Calculated properties

amorphous Zn74In26 oxide was studied in r2SCAN+rVV10 (remark: a learned potential made the glass), where its harmonic heat capacity at 500 K equals 0.507 J g⁻¹ K⁻¹ and its harmonic heat capacity at 600 K equals 0.520 J g⁻¹ K⁻¹.

Within r2SCAN+rVV10, glassy Al0.7Si0.3O0.66N0.66 (remark: a learned potential made the glass) is found to have a harmonic heat capacity at 500 K of 0.993 J g⁻¹ K⁻¹ and a harmonic heat capacity at 600 K of 1.05 J g⁻¹ K⁻¹.

glassy TiO2–Ta2O5 (93.6 mol% TiO2, 6.4 mol% Ta2O5) was studied in r2SCAN+rVV10 (remark: a learned potential made the glass), where its harmonic heat capacity at 100 K equals 0.207 J g⁻¹ K⁻¹, its harmonic heat capacity at 150 K equals 0.334 J g⁻¹ K⁻¹, its harmonic heat capacity at 200 K equals 0.437 J g⁻¹ K⁻¹, its harmonic heat capacity at 250 K equals 0.515 J g⁻¹ K⁻¹, its harmonic heat capacity at 300 K equals 0.572 J g⁻¹ K⁻¹ and its harmonic heat capacity at 400 K equals 0.647 J g⁻¹ K⁻¹.

Within r2SCAN+rVV10, amorphous Ge16Si11P6Se67 (remark: a learned potential made the glass) is found to have a harmonic heat capacity at 500 K of 0.347 J g⁻¹ K⁻¹ and a harmonic heat capacity at 600 K of 0.351 J g⁻¹ K⁻¹.

a-Fe65Zr20Co9Si6 (at.%) was studied in r²SCAN (remark: a learned potential made the glass), where its harmonic heat capacity at 500 K equals 0.394 J g⁻¹ K⁻¹ and its harmonic heat capacity at 600 K equals 0.397 J g⁻¹ K⁻¹.

a-Mo79W21 (at.%) was studied in r²SCAN (remark: a learned potential made the glass; some cells are partly ordered), where its harmonic heat capacity at 500 K equals 0.214 J g⁻¹ K⁻¹ and its harmonic heat capacity at 600 K equals 0.215 J g⁻¹ K⁻¹.

glassy In2O3-Ga2O3 (48 mol% Ga2O3, balance In2O3) was studied in r2SCAN+rVV10 (remark: a learned potential made the glass), where its harmonic heat capacity at 100 K equals 0.179 J g⁻¹ K⁻¹, its harmonic heat capacity at 150 K equals 0.262 J g⁻¹ K⁻¹, its harmonic heat capacity at 200 K equals 0.327 J g⁻¹ K⁻¹, its harmonic heat capacity at 250 K equals 0.375 J g⁻¹ K⁻¹, its harmonic heat capacity at 300 K equals 0.410 J g⁻¹ K⁻¹ and its harmonic heat capacity at 400 K equals 0.454 J g⁻¹ K⁻¹.

glassy Si0.78B0.13Ca0.09O0.39N0.97 was studied in r2SCAN+rVV10 (remark: a learned potential made the glass), where its harmonic heat capacity at 100 K equals 0.201 J g⁻¹ K⁻¹, its harmonic heat capacity at 150 K equals 0.352 J g⁻¹ K⁻¹, its harmonic heat capacity at 200 K equals 0.489 J g⁻¹ K⁻¹, its harmonic heat capacity at 250 K equals 0.609 J g⁻¹ K⁻¹, its harmonic heat capacity at 300 K equals 0.711 J g⁻¹ K⁻¹ and its harmonic heat capacity at 400 K equals 0.866 J g⁻¹ K⁻¹.

glassy Sb18Te31Se51 (at.%) was studied in r2SCAN+rVV10 (remark: a learned potential made the glass), where its harmonic heat capacity at 100 K equals 0.195 J g⁻¹ K⁻¹, its harmonic heat capacity at 150 K equals 0.219 J g⁻¹ K⁻¹, its harmonic heat capacity at 200 K equals 0.230 J g⁻¹ K⁻¹, its harmonic heat capacity at 250 K equals 0.235 J g⁻¹ K⁻¹, its harmonic heat capacity at 300 K equals 0.238 J g⁻¹ K⁻¹ and its harmonic heat capacity at 400 K equals 0.241 J g⁻¹ K⁻¹.

Within r²SCAN, a-W50Zr50 (remark: a learned potential made the glass) is found to have a harmonic heat capacity at 100 K of 0.132 J g⁻¹ K⁻¹, a harmonic heat capacity at 150 K of 0.156 J g⁻¹ K⁻¹, a harmonic heat capacity at 200 K of 0.166 J g⁻¹ K⁻¹, a harmonic heat capacity at 250 K of 0.171 J g⁻¹ K⁻¹, a harmonic heat capacity at 300 K of 0.174 J g⁻¹ K⁻¹ and a harmonic heat capacity at 400 K of 0.177 J g⁻¹ K⁻¹.

glassy Al2O3–SiO2–P2O5 (41.9 mol% Al2O3, 52.9 mol% SiO2, 5.1 mol% P2O5) was studied in r2SCAN+rVV10 (remark: a learned potential made the glass), where its harmonic heat capacity at 100 K equals 0.254 J g⁻¹ K⁻¹, its harmonic heat capacity at 150 K equals 0.414 J g⁻¹ K⁻¹, its harmonic heat capacity at 200 K equals 0.552 J g⁻¹ K⁻¹, its harmonic heat capacity at 250 K equals 0.667 J g⁻¹ K⁻¹, its harmonic heat capacity at 300 K equals 0.761 J g⁻¹ K⁻¹ and its harmonic heat capacity at 400 K equals 0.899 J g⁻¹ K⁻¹.

glassy SiO2–P2O5–Y2O3 (83 mol% SiO2, 10.5 mol% P2O5, 6.4 mol% Y2O3) was studied in r2SCAN+rVV10 (remark: a learned potential made the glass), where its harmonic heat capacity at 500 K equals 0.880 J g⁻¹ K⁻¹ and its harmonic heat capacity at 600 K equals 0.937 J g⁻¹ K⁻¹.

glassy In6Ge46Se48 (at.%) was studied in r2SCAN+rVV10 (remark: a learned potential made the glass), where its harmonic heat capacity at 100 K equals 0.224 J g⁻¹ K⁻¹, its harmonic heat capacity at 150 K equals 0.267 J g⁻¹ K⁻¹, its harmonic heat capacity at 200 K equals 0.287 J g⁻¹ K⁻¹, its harmonic heat capacity at 250 K equals 0.298 J g⁻¹ K⁻¹, its harmonic heat capacity at 300 K equals 0.304 J g⁻¹ K⁻¹ and its harmonic heat capacity at 400 K equals 0.310 J g⁻¹ K⁻¹.

Within r²SCAN, amorphous Fe65Co18Nb17 (remark: a learned potential made the glass) is found to have a harmonic heat capacity at 100 K of 0.225 J g⁻¹ K⁻¹, a harmonic heat capacity at 150 K of 0.300 J g⁻¹ K⁻¹, a harmonic heat capacity at 200 K of 0.337 J g⁻¹ K⁻¹, a harmonic heat capacity at 250 K of 0.356 J g⁻¹ K⁻¹, a harmonic heat capacity at 300 K of 0.368 J g⁻¹ K⁻¹ and a harmonic heat capacity at 400 K of 0.380 J g⁻¹ K⁻¹.

Within r2SCAN+rVV10, glassy Hf0.59Zr0.41O1.02N0.65 (remark: a learned potential made the glass) is found to have a harmonic heat capacity at 100 K of 0.125 J g⁻¹ K⁻¹, a harmonic heat capacity at 150 K of 0.187 J g⁻¹ K⁻¹, a harmonic heat capacity at 200 K of 0.236 J g⁻¹ K⁻¹, a harmonic heat capacity at 250 K of 0.273 J g⁻¹ K⁻¹, a harmonic heat capacity at 300 K of 0.300 J g⁻¹ K⁻¹ and a harmonic heat capacity at 400 K of 0.334 J g⁻¹ K⁻¹.

Within r2SCAN+rVV10, glassy In11Sn7Se82 (at.%) (remark: a learned potential made the glass) is found to have a harmonic heat capacity at 100 K of 0.215 J g⁻¹ K⁻¹, a harmonic heat capacity at 150 K of 0.250 J g⁻¹ K⁻¹, a harmonic heat capacity at 200 K of 0.266 J g⁻¹ K⁻¹, a harmonic heat capacity at 250 K of 0.274 J g⁻¹ K⁻¹, a harmonic heat capacity at 300 K of 0.279 J g⁻¹ K⁻¹ and a harmonic heat capacity at 400 K of 0.284 J g⁻¹ K⁻¹.